DFT results

r2SCAN predicts that Zr3PdPt2Zn2Al (space group Amm2) has an electrons per atom (filled shells, Zr 4d) of 3.1, a band centre from the Fermi level (filled shells, Zr 4d) of -2.57 eV, an electrons per atom (filled shells, Pd 4d) of 9.4, a band centre from the Fermi level (filled shells, Pd 4d) of -3.77 eV, an electrons per atom (filled shells, Pt 5d) of 8.9 and a band centre from the Fermi level (filled shells, Pt 5d) of -4.19 eV.
r2SCAN+rVV10 predicts that UPa$_{2}$Rb$_{2}$Te$_{6}$ (space group C2/m) has a magnetic moment of 0.55 μB per atom.
r2SCAN predicts that CsSrF3 (space group Pm-3m) has a shear modulus of 22.0 GPa, a Young's modulus of 56.7 GPa, a Poisson ratio of 0.29, a density of 4.26 g/cm³, a hydrostatic bulk modulus of 45.0 GPa and a universal anisotropy index of 1.5.
HSE06 gives Hf$_{2}$ON$_{2}$ (space group C2) a theoretical band gap of 3.55 eV.